First-principles data

Formula	Symmetry	System	Method	Remark	Result
intermetallic YTaAl	P4/nmm, no. 129	neutral Ta<sub>Al</sub> center, supercell size: 24 atoms, reference: pure elements	BLYP	doubtful: it includes the strain energy of another functional's geometry	formation energy 1.80 eV
Hf<sub>4</sub>TiSSe<sub>9</sub>	Cm, no. 8	two-dimensional crystal, layer count 2	DFT (LDA)	doubtful: the gap is so narrow that the bands may be crossed or inverted	computed band gap 0.10 eV